DFT results

Within DFT (r2SCAN), Dy2SnS5 (No. 55) is found to have a vibrational free energy F_vib at T = 50 K of 36 meV atom⁻¹, a vibrational free energy F_vib at T = 100 K of 32 meV atom⁻¹, a vibrational free energy F_vib at T = 200 K of 16 meV atom⁻¹, a vibrational free energy F_vib at T = 298 K of -11 meV atom⁻¹, a vibrational free energy F_vib at T = 600 K of -137 meV atom⁻¹ and a vibrational free energy F_vib at T = 1000 K of -361 meV atom⁻¹. Within DFT (r2SCAN), Gd3OsO7 (No. 38) is found to have a vibrational free energy F_vib at T = 50 K of 58 meV atom⁻¹, a vibrational free energy F_vib at T = 100 K of 56 meV atom⁻¹, a vibrational free energy F_vib at T = 200 K of 44 meV atom⁻¹, a vibrational free energy F_vib at T = 298 K of 24 meV atom⁻¹, a vibrational free energy F_vib at T = 600 K of -76 meV atom⁻¹ and a vibrational free energy F_vib at T = 1000 K of -264 meV atom⁻¹. Dy3CuSiS7 (No. 173) was studied in DFT (r2SCAN), where its vibrational free energy F_vib at T = 50 K equals 41 meV atom⁻¹, its vibrational free energy F_vib at T = 100 K equals 38 meV atom⁻¹, its vibrational free energy F_vib at T = 200 K equals 22 meV atom⁻¹, its vibrational free energy F_vib at T = 298 K equals -4 meV atom⁻¹, its vibrational free energy F_vib at T = 600 K equals -124 meV atom⁻¹ and its vibrational free energy F_vib at T = 1000 K equals -342 meV atom⁻¹. Within r2SCAN+rVV10, TlAlSe2 (I4/mcm) is found to have a vibrational free energy F_vib at T = 50 K of 26 meV atom⁻¹, a vibrational free energy F_vib at T = 100 K of 18 meV atom⁻¹, a vibrational free energy F_vib at T = 200 K of -11 meV atom⁻¹, a vibrational free energy F_vib at T = 298 K of -50 meV atom⁻¹, a vibrational free energy F_vib at T = 600 K of -213 meV atom⁻¹ and a vibrational free energy F_vib at T = 1000 K of -488 meV atom⁻¹. Within DFT (r2SCAN), LiMgAlF6 (No. 150) is found to have a vibrational free energy F_vib at T = 50 K of 66 meV atom⁻¹, a vibrational free energy F_vib at T = 100 K of 65 meV atom⁻¹, a vibrational free energy F_vib at T = 200 K of 58 meV atom⁻¹, a vibrational free energy F_vib at T = 298 K of 44 meV atom⁻¹, a vibrational free energy F_vib at T = 600 K of -36 meV atom⁻¹ and a vibrational free energy F_vib at T = 1000 K of -199 meV atom⁻¹. WO(P2O7) (No. 12) was studied in r2SCAN+rVV10, where its vibrational free energy F_vib at T = 50 K equals 96 meV atom⁻¹, its vibrational free energy F_vib at T = 100 K equals 95 meV atom⁻¹, its vibrational free energy F_vib at T = 200 K equals 87 meV atom⁻¹, its vibrational free energy F_vib at T = 298 K equals 74 meV atom⁻¹, its vibrational free energy F_vib at T = 600 K equals 2 meV atom⁻¹ and its vibrational free energy F_vib at T = 1000 K equals -144 meV atom⁻¹. AgCoCr4Se8 (No. 216) was studied in DFT (r2SCAN), where its vibrational free energy F_vib at T = 50 K equals 31 meV atom⁻¹, its vibrational free energy F_vib at T = 100 K equals 27 meV atom⁻¹, its vibrational free energy F_vib at T = 200 K equals 8 meV atom⁻¹, its vibrational free energy F_vib at T = 298 K equals -21 meV atom⁻¹, its vibrational free energy F_vib at T = 600 K equals -155 meV atom⁻¹ and its vibrational free energy F_vib at T = 1000 K equals -392 meV atom⁻¹. Cu2ZnO3 (No. 59) was studied in DFT (r2SCAN), where its vibrational free energy F_vib at T = 50 K equals 56 meV atom⁻¹, its vibrational free energy F_vib at T = 100 K equals 54 meV atom⁻¹, its vibrational free energy F_vib at T = 200 K equals 43 meV atom⁻¹, its vibrational free energy F_vib at T = 298 K equals 24 meV atom⁻¹, its vibrational free energy F_vib at T = 600 K equals -74 meV atom⁻¹ and its vibrational free energy F_vib at T = 1000 K equals -259 meV atom⁻¹. CaIr2O6 (No. 62) was studied in DFT (r2SCAN), where its vibrational free energy F_vib at T = 50 K equals 67 meV atom⁻¹, its vibrational free energy F_vib at T = 100 K equals 66 meV atom⁻¹, its vibrational free energy F_vib at T = 200 K equals 58 meV atom⁻¹, its vibrational free energy F_vib at T = 298 K equals 42 meV atom⁻¹, its vibrational free energy F_vib at T = 600 K equals -41 meV atom⁻¹ and its vibrational free energy F_vib at T = 1000 K equals -206 meV atom⁻¹. Within DFT (r2SCAN), olivine dimagnesium silicate is found to have a vibrational free energy F_vib at T = 50 K of 87 meV atom⁻¹, a vibrational free energy F_vib at T = 100 K of 87 meV atom⁻¹, a vibrational free energy F_vib at T = 200 K of 82 meV atom⁻¹, a vibrational free energy F_vib at T = 298 K of 71 meV atom⁻¹, a vibrational free energy F_vib at T = 600 K of 6 meV atom⁻¹ and a vibrational free energy F_vib at T = 1000 K of -132 meV atom⁻¹. AgTiF6 (No. 2) was studied in DFT (r2SCAN), where its vibrational free energy F_vib at T = 50 K equals 50 meV atom⁻¹, its vibrational free energy F_vib at T = 100 K equals 47 meV atom⁻¹, its vibrational free energy F_vib at T = 200 K equals 33 meV atom⁻¹, its vibrational free energy F_vib at T = 298 K equals 10 meV atom⁻¹, its vibrational free energy F_vib at T = 600 K equals -100 meV atom⁻¹ and its vibrational free energy F_vib at T = 1000 K equals -304 meV atom⁻¹. Mg7Si8O22(O2) (No. 12) was studied in DFT (r2SCAN), where its vibrational free energy F_vib at T = 50 K equals 93 meV atom⁻¹, its vibrational free energy F_vib at T = 100 K equals 93 meV atom⁻¹, its vibrational free energy F_vib at T = 200 K equals 87 meV atom⁻¹, its vibrational free energy F_vib at T = 298 K equals 76 meV atom⁻¹, its vibrational free energy F_vib at T = 600 K equals 11 meV atom⁻¹ and its vibrational free energy F_vib at T = 1000 K equals -127 meV atom⁻¹. Within r2SCAN+rVV10, Sr4SeS3 (P4/mmm) is found to have a vibrational free energy F_vib at T = 50 K of 28 meV atom⁻¹, a vibrational free energy F_vib at T = 100 K of 24 meV atom⁻¹, a vibrational free energy F_vib at T = 200 K of 3 meV atom⁻¹, a vibrational free energy F_vib at T = 298 K of -28 meV atom⁻¹, a vibrational free energy F_vib at T = 600 K of -168 meV atom⁻¹ and a vibrational free energy F_vib at T = 1000 K of -413 meV atom⁻¹. MgZn2Se3 (No. 9) was studied in DFT (r2SCAN), where its vibrational free energy F_vib at T = 50 K equals 30 meV atom⁻¹, its vibrational free energy F_vib at T = 100 K equals 26 meV atom⁻¹, its vibrational free energy F_vib at T = 200 K equals 5 meV atom⁻¹, its vibrational free energy F_vib at T = 298 K equals -26 meV atom⁻¹, its vibrational free energy F_vib at T = 600 K equals -164 meV atom⁻¹ and its vibrational free energy F_vib at T = 1000 K equals -407 meV atom⁻¹. Within r2SCAN+U, SrZnNiF6 (No. 163) is found to have a vibrational free energy F_vib at T = 50 K of 46 meV atom⁻¹, a vibrational free energy F_vib at T = 100 K of 43 meV atom⁻¹, a vibrational free energy F_vib at T = 200 K of 30 meV atom⁻¹, a vibrational free energy F_vib at T = 298 K of 7 meV atom⁻¹, a vibrational free energy F_vib at T = 600 K of -103 meV atom⁻¹ and a vibrational free energy F_vib at T = 1000 K of -306 meV atom⁻¹. Within r2SCAN+rVV10, BaCuSb (P63/mmc) is found to have a vibrational free energy F_vib at T = 50 K of 19 meV atom⁻¹, a vibrational free energy F_vib at T = 100 K of 12 meV atom⁻¹, a vibrational free energy F_vib at T = 200 K of -16 meV atom⁻¹, a vibrational free energy F_vib at T = 298 K of -56 meV atom⁻¹, a vibrational free energy F_vib at T = 600 K of -223 meV atom⁻¹ and a vibrational free energy F_vib at T = 1000 K of -505 meV atom⁻¹. tetragonal lead(II) tellurite was studied in DFT (r2SCAN), where its vibrational free energy F_vib at T = 50 K equals 50 meV atom⁻¹, its vibrational free energy F_vib at T = 100 K equals 46 meV atom⁻¹, its vibrational free energy F_vib at T = 200 K equals 28 meV atom⁻¹, its vibrational free energy F_vib at T = 298 K equals 1 meV atom⁻¹, its vibrational free energy F_vib at T = 600 K equals -119 meV atom⁻¹ and its vibrational free energy F_vib at T = 1000 K equals -336 meV atom⁻¹. Within r2SCAN+rVV10, Sr4Bi2O (I4mm) is found to have a vibrational free energy F_vib at T = 50 K of 21 meV atom⁻¹, a vibrational free energy F_vib at T = 100 K of 14 meV atom⁻¹, a vibrational free energy F_vib at T = 200 K of -14 meV atom⁻¹, a vibrational free energy F_vib at T = 298 K of -54 meV atom⁻¹, a vibrational free energy F_vib at T = 600 K of -219 meV atom⁻¹ and a vibrational free energy F_vib at T = 1000 K of -497 meV atom⁻¹. Within DFT (r2SCAN), Mo3Al8 (No. 12) is found to have a vibrational free energy F_vib at T = 50 K of 51 meV atom⁻¹, a vibrational free energy F_vib at T = 100 K of 50 meV atom⁻¹, a vibrational free energy F_vib at T = 200 K of 41 meV atom⁻¹, a vibrational free energy F_vib at T = 298 K of 23 meV atom⁻¹, a vibrational free energy F_vib at T = 600 K of -72 meV atom⁻¹ and a vibrational free energy F_vib at T = 1000 K of -255 meV atom⁻¹. Within DFT (r2SCAN), Ag2ZnSiO4 (No. 7) is found to have a vibrational free energy F_vib at T = 50 K of 63 meV atom⁻¹, a vibrational free energy F_vib at T = 100 K of 59 meV atom⁻¹, a vibrational free energy F_vib at T = 200 K of 44 meV atom⁻¹, a vibrational free energy F_vib at T = 298 K of 20 meV atom⁻¹, a vibrational free energy F_vib at T = 600 K of -88 meV atom⁻¹ and a vibrational free energy F_vib at T = 1000 K of -287 meV atom⁻¹. Within r2SCAN+U+rVV10, K2Ni(CO3)2·4H2O (P21/c) is found to have a vibrational free energy F_vib at T = 50 K of 167 meV atom⁻¹, a vibrational free energy F_vib at T = 100 K of 165 meV atom⁻¹, a vibrational free energy F_vib at T = 200 K of 158 meV atom⁻¹, a vibrational free energy F_vib at T = 298 K of 145 meV atom⁻¹, a vibrational free energy F_vib at T = 600 K of 81 meV atom⁻¹ and a vibrational free energy F_vib at T = 1000 K of -46 meV atom⁻¹. Gd(SO4)Cl (No. 14) was studied in DFT (r2SCAN), where its vibrational free energy F_vib at T = 50 K equals 80 meV atom⁻¹, its vibrational free energy F_vib at T = 100 K equals 78 meV atom⁻¹, its vibrational free energy F_vib at T = 200 K equals 66 meV atom⁻¹, its vibrational free energy F_vib at T = 298 K equals 48 meV atom⁻¹, its vibrational free energy F_vib at T = 600 K equals -44 meV atom⁻¹ and its vibrational free energy F_vib at T = 1000 K equals -217 meV atom⁻¹. CaLaNS (No. 160) was studied in DFT (r2SCAN), where its vibrational free energy F_vib at T = 50 K equals 40 meV atom⁻¹, its vibrational free energy F_vib at T = 100 K equals 37 meV atom⁻¹, its vibrational free energy F_vib at T = 200 K equals 22 meV atom⁻¹, its vibrational free energy F_vib at T = 298 K equals -2 meV atom⁻¹, its vibrational free energy F_vib at T = 600 K equals -119 meV atom⁻¹ and its vibrational free energy F_vib at T = 1000 K equals -333 meV atom⁻¹. Within r2SCAN+rVV10, C3H4LiN7O (P-1) is found to have a vibrational free energy F_vib at T = 50 K of 179 meV atom⁻¹, a vibrational free energy F_vib at T = 100 K of 177 meV atom⁻¹, a vibrational free energy F_vib at T = 200 K of 172 meV atom⁻¹, a vibrational free energy F_vib at T = 298 K of 163 meV atom⁻¹, a vibrational free energy F_vib at T = 600 K of 113 meV atom⁻¹ and a vibrational free energy F_vib at T = 1000 K of 8 meV atom⁻¹.